Within GGA-PBEsol, the TiVGe(001) surface (Pnma, #62) (12.0 Å thin film) is found to have a density of electronic states g(E) within roughly 0.2 eV on either side of the Fermi level of 0.888 states/eV per atom. Within r²SCAN, a neutral Ti vacancy (site 2 of 2) in WTi3O8 (P2/m) (24-atom cell) is found to have an avg. 1NN radial relaxation around the defect (+ outward, − inward) of 0.267 Å and a maximum change in position of a host atom of 0.796 Å. Cu14ZnIn (P4/mmm, #123) was studied in r²SCAN, where its unit cell dimension a equals 5.183 Å and its unit cell dimension c equals 7.252 Å. Within r²SCAN, Au incorporated on the Ga sublattice (Au_Ga) in MnGaGe (P4/nmm, #129) (on 1 of 8 sublattice sites) is found to have a density of electronic states g(E) within roughly 0.4 eV on either side of the Fermi level of 0.438 states/eV per atom, a spin polarization ratio near the Fermi energy of 10.10 %, a total spin magnetic moment of the cell of 19.12 μB and a largest single-site spin moment (m_max) of 2.703 μB. MgHfIr2 (P4/mmm, #123) was studied in r²SCAN+SOC (remark: doubtful: it includes the strain energy of another functional's geometry), where its formation energy from the elements equals -0.87 eV/atom. A neutral Se vacancy in Cd2Zn2S3Se (P2) (32-atom cell) was studied in HSE, where its calculated largest Eg near the Fermi energy equals 2.378 eV and its calculated occupied-unoccupied gap equals 2.378 eV. Br incorporated on the F sublattice (Br_F) in LiWF6 (Fm-3m, #225) (on 1 of 24 sublattice sites) was studied in r²SCAN (remark: doubtful: it includes the strain energy of another functional's geometry), where its substitution energy E_sub equals 2.90 eV. A neutral Cu interstitial (Cu_i) in Cs2ZnSi (Cmcm, #63) (supercell size: 32 atoms, reference: pure elements) was studied in r²SCAN+D4, where its E_f equals 1.59 eV.